Calculated properties

Within r2SCAN+rVV10, the reaction OH* + triazole → C2H2N3* + H2O (triazole = 1,2,4-triazole) on amorphous Al₂O₃ film surface with an areal OH density of 7.2/nm² (1.11 nm² surface unit cell) (remark: one patch of a glass that a learned potential made; other bonds change too; the slab has a lower form) is found to have a Bader charge of the reacting O atom at the transition state of -1.30 e, a Bader charge of the reacting N atom at the transition state of -0.84 e and a Bader charge of the reacting H atom at the transition state of 0.64 e.